DFT results

RbBaP (Pnma) | HSE06 hybrid DFT | net magnetic moment μ 0.00 μ_B/atom